DFT results

Compound & Space group & System & Method & Remark & Result \\
\hline
Ca$_2$Ti$_2$MnO$_8$ & C2/m, #12 & - & optB86b-vdW & - & calculated band-gap energy 1.8 eV \\
HgMn & P4/mmm, #123 & same cell size and shape as PtMn & PBEsol & - & average nearest-neighbour interatomic distance 2.679 Å; average nearest-neighbor distance at the 12-coordinate Hg site 2.700 Å \\
Pb2BiNbO6 & Pmm2 & - & vdW-DF-cx & doubtful & hole effective mass m$_h$* harmonically averaged over directions 1.325 mₑ \\
Co$_3$Cu$_4$Al & P3m1, #156 & - & EAM (force field) & - & cell volume per atom 12 Å^3/atom \\
ZnSiN$_2$ & P3m1, #156 & at 1.5 gigapascals & PET-OMAD-S (machine-learned potential) & - & lowest optical-branch frequency at the BZ center (negative for an imaginary mode) 173.4 cm-1 \\
AgBSi & P6$_3$/mmc, #194 & at 2.5 gigapascals & PBEsol & - & cell volume per atom 13 Å^3/atom \\
HoAgSe2 & I41/amd & - & r2SCAN & - & max. atomic spin moment m$_s$ 3.834 μB \\
P3-NaVS$_2$ & - & - & PBEsol & - & formation energy per atom -1.0 eV per atom \\